Computed values

trigonal Cd6SSeTe4 [No. 164] by r2SCAN -> formation energy -0.46 eV per atom